We ran PBEsol on r2SCAN+rVV10 geometries on an unsupported (100) nanosheet comprising 6 cationic layers of orthorhombic Pca21-HfO₂ (calcium substituted for hafnium in the second cation layer, 1 Ca and 1 oxygen vacancy per 51 Å² (1×2) cell, bare surfaces, polar axis along c) (remark: the same calculation in r2SCAN+rVV10 missed its lab check; includes a move of the O vacancy to the surface; the doped film is only metastable with the dopants in the middle; includes a rearrangement of a face with the dopants in the middle) and found that its Ca dopant segregation energy referenced to the mid-film position, negative for favorable segregation is -0.726 eV per Ca.